Task: estimate the DFT-HSE06 result for a Zr_{Ga} center in GaAs (charge 0, spin 1/2, about D2 symmetry, nucleus: As with 3 Ga at 2.44 to 2.45 Å and 1 Zr at 2.61 Å, 2.61 Å from the atom with the most spin, mean of 4 alike) (remark: the isotropic part lacks core polarization; in a test radical the isotropic part was over 25% off the all-electron value).
Answer: smallest-magnitude principal value of the ⁷⁵As hyperfine tensor -39.8 MHz, ⁷⁵As principal hyperfine coupling constant of intermediate magnitude -44.5 MHz and ⁷⁵As A-tensor principal value A3 (ordered by increasing magnitude) -49.8 MHz